Calculated properties

According to MACE-MPA-0 (machine-learned potential), CaZr₂Pt₃ (P4/mmm, no. 123) has a polycrystalline shear modulus in the Voigt-Reuss-Hill approximation of 35.41 GPa, a polycrystalline Young's modulus (Hill) of 95.50 GPa, an elastic stiffness constant C11 of 145.0 GPa, an elastic stiffness constant C12 of 97.86 GPa, an elastic stiffness constant C13 of 75.96 GPa and an elastic stiffness constant C33 of 156.4 GPa. At the SevenNet-0 (machine-learned potential) level, SrY2Te4 (P2/m) shows a polycrystalline shear modulus in the Voigt-Reuss-Hill approximation of 15.56 GPa, a polycrystalline Young's modulus (Hill) of 39.37 GPa, a Poisson's ratio νH in the Hill approximation of 0.265, a speed of sound (longitudinal, polycrystalline) of 3.148 km s⁻¹, a transverse sound velocity vt of the polycrystalline aggregate of 1.781 km s⁻¹ and an elastic-constant Debye temperature TD of 176.2 K. According to N12, Be₂Hg₂Se₃Te (R3m, no. 160) has a polycrystalline shear modulus in the Voigt-Reuss-Hill approximation of 17.09 GPa, a polycrystalline Young's modulus (Hill) of 46.08 GPa, an elastic stiffness constant C11 of 66.61 GPa, an elastic stiffness constant C12 of 34.25 GPa, an elastic stiffness constant C13 of 37.46 GPa and an elastic stiffness constant C33 of 120.0 GPa. At the MACE-MPA-0 (machine-learned potential) level, Hf₂InN (R3̄m, no. 166) shows a polycrystalline shear modulus in the Voigt-Reuss-Hill approximation of 64.58 GPa, a polycrystalline Young's modulus (Hill) of 167.9 GPa, an elastic stiffness constant C11 of 225.8 GPa, an elastic stiffness constant C12 of 75.66 GPa, an elastic stiffness constant C13 of 103.3 GPa and an elastic stiffness constant C33 of 246.8 GPa.